Computed values

| compound | case | method | remark | ΔE_vac vs. the unmodified surface (referenced to the potential deep in the slab) [eV] |
|---|---|---|---|---|
| Ge(100) slab with O surface coverage of 6.3 atoms per square nanometre, built from the bare p(2×2) surface with buckled dimers | periodic surface cell, 1.28 nm² in area | rev-vdW-DF2//r²SCAN+rVV10 | a rebuilt layer, which a real surface needn't reach; r2SCAN+rVV10 missed its lab check on level shifts | 0.46 |
| hydroxylated monoclinic HfO2(-111), with 2.3 terminal OH and 2.3 bridging OH per nm², after replacing 3.1 OH per nm² by F | 1.31 nm² cell | HSE06//r²SCAN+rVV10 | - | 0.60 |
| initially bare (111)-oriented bixbyite In2O3 after a surface uptake of 20.3 × 10¹⁴ H atoms/cm² | periodic surface cell, 1.78 nm² in area | HSE06//r²SCAN+rVV10 | a rebuilt layer, which a real surface needn't reach; electrons probably enter the slab's conduction band, so it's sensitive to the cell and method | -0.99 |
| HF/AlN(10-10) (3.2 molecules nm⁻² adsorbed on the clean surface) | periodic surface cell, 0.93 nm² in area | HSE06//r²SCAN+rVV10 | - | 1.34 |